DFT results

At the DFT (PBEsol) level, Al self-interstitial diffusion along the Σ3 (111)[1-10] symmetric tilt GB in CsCl-type RuAl (remark: not checked against measurements; the defect's lowest form includes an antisite, and might come apart) shows a ΔE_seg (reference: same defect in bulk RuAl, negative = segregation favored) of -4.26 eV. At the RPBE level, diffusion of the Al vacancy along the coincidence interface of RuAl(110) with Ti-terminated TiN(111) (matched at 13:21 surface cells, rotated by 11.3°, TiN strained by 1.7% and -1.2%) (remark: the same calculation in r2SCAN missed its lab check; an idealized interface; not relaxed in its magnetic state) shows a ΔE_seg (reference: same defect in bulk RuAl, negative = segregation favored) of -0.91 eV.